Simulation summary

| formula | space group | case | theory | result |
|---|---|---|---|---|
| ordered Mg0.5Zn0.5O | Ima2 | - | mBJ | directionally averaged hole effective mass (harmonic mean) 1.361 m0 |
| Ge2Sc2Se5 | P-3m1 | with the lattice vectors of Ge2Ga2Se5 | rev-vdW-DF2 | mean nearest-neighbour (NN) spacing 2.689 angstrom; mean Sc-site bond distance (CN = 3) 2.593 angstrom |
| FeNiSiO4 | Pnma | - | PBE+U | a 10.52 angstrom; length of lattice vector b 6.108 angstrom; cell parameter along the c axis 4.778 angstrom |
| SnSi5 | P3m1 | - | PBEsol | C44 43.92 GPa |
| AuInSn | Cm | - | MACE-MPA-0 (machine-learned potential) | volume 25.5 Å3/atom |
| PdNiGe2 | P4mm | - | MACE-MPA-0 (machine-learned potential) | formation enthalpy -0.25 eV/atom |
| Bi2Sb2P3I3 | Cm | -0.5% biaxial strain parallel to (001) | PBE+D3(BJ) | a 21.68 angstrom; length of lattice vector b 3.870 angstrom; cell parameter along the c axis 7.254 angstrom; ρ 6.231 g/cm³; mean nearest-neighbour (NN) spacing 2.717 angstrom; minimum first-shell coordination distance d_min of Bi 2.646 angstrom |
| Ga2AlN3 | Imm2 | +2% axial strain along [010] at fixed cross-section | PBEsol | directionally averaged hole effective mass (harmonic mean) 0.474 m0; strain energy 4.985 meV/atom; stress along the uniaxial loading direction (positive for tension) 7.107 GPa |